Simulation summary

According to PBEsol on HSE06 geometries, the Fe_Si defect in β-trisilicon tetranitride (P63/m, hexagonal) (Q = +1, S = 5/2, point group ~Cs) (remark: a state with opposed spins is lower; not HSE06's ground state; not a gapped ground state in this method) has a total iron spin population of 3.08 electrons, a total nitrogen spin population of 1.78 electrons and a total silicon spin population of 0.13 electrons. According to HSE06+rVV10 on r2SCAN+rVV10 geometries, one Hf atom on free-standing graphene with a four-atom hole (one C and its three neighbours) whose 6 rim atoms each carry one H (remark: the same calculation in r2SCAN+rVV10 missed its lab check; a lower state that displaces an atom of the sheet isn't counted) has a binding energy at the global-minimum site with respect to the free atom, positive if bound of 3.38 eV and an energy relative to an adatom on the pristine sheet at its deepest site of -1.75 eV. At the transition-state theory on r2SCAN-D4//PBE0-D3(BJ) level, the gas-phase reaction GaH2(NiPr2) → GaH3 + iPrN=CMe2 (remark: not checked against measurements; the saddle lies below the separated products) shows a lg(k∞/s⁻¹) at T = 200 °C of 0.1, a lg(k∞/s⁻¹) at T = 300 °C of 2.5 and a lg(k∞/s⁻¹) at T = 400 °C of 4.1. At the B2GP-PLYP-D3(BJ)//ωB97X-D3(BJ) level, gaseous IrO2H2 (name: dihydridodioxoiridium) (remark: not checked against measurements) shows a vertical ionization potential of 8.96 eV, an adiabatic ionisation potential (AIP) of 8.83 eV and an EA_v of 1.30 eV. At the DFT (r2SCAN) level, Al-site Cu at the symmetric tilt grain boundary with (112) boundary plane and [1-10] tilt axis in θ-CuAl2 (substituting on the most compressed Al site, one antisite atom per 0.83 nm²) (remark: not checked against measurements) shows a segregation energy relative to a substitutional site in bulk CuAl2 (negative = favorable segregation) of -0.73 eV. According to r2SCAN on HSE06 geometries, interstitial N next to interstitial O in 4H-SiC (P63mc) (4H polytype, charge 0, spin 1/2, about Cs symmetry, nucleus: C with 1 N at 1.35 Å, 1 O at 1.36 Å and 2 Si at 1.89 Å, 1.35 Å from the atom with the most spin) (remark: this charge is never the stable one) has an atomic spin population (Voronoi partitioning) of 0.154 electrons. At the DFT (r2SCAN) level, substitutional Sn on an Ga site with added H near the amorphous Al2O3/amorphous InGa3Zn2O8 interface (at a depth of 0.7 Å in amorphous InGa3Zn2O8 from interface 1) (remark: one site in one model; not checked against measurements) shows a binding energy of H relative to a free H atom (positive if bound), charge state +1 before and after binding of 2.38 eV, a binding energy of H relative to a free H atom (positive if bound), charge state 0 before and after binding of 3.58 eV and a dissociation energy for release of a free H atom, E_F = E_CBM of a-InGa3Zn2O8 of 2.96 eV. At the B2GP-PLYP-D3(BJ)//ωB97X-D3(BJ) level, the gas-phase dissociative electron attachment e⁻ + PPhCl2 → PCl2 + Ph⁻ (remark: not checked against measurements) shows a thermodynamic threshold (T = 0 K) of 2.39 eV.